formula & symmetry & case & theory & remark & result \\
\hline
diffusion of the N vacancy in bulk WC-type TaN & - & - & RPBE & not checked against measurements & Em 3.77 eV \\
CuAl2 & I4/mcm & interstitial Al & GGA-PBEsol & the same calculation in r2SCAN missed its lab check on diffusion in compounds; its lowest form is Al on Cu's site plus Cu interstitial & migration barrier perpendicular to the c axis 0.82 eV; activation energy for diffusion in the basal plane (formation + migration), stoichiometric crystal at 300 °C 2.37 eV; activation energy for basal migration, measured from the lowest-lying metastable configuration on the path 0.17 eV; Em along c 1.07 eV; activation enthalpy for diffusion parallel to c, ΔHf + ΔHm, at stoichiometry and 300 °C 2.62 eV; c-direction migration barrier Em (reference: lowest metastable intermediate on the path) 0.42 eV \\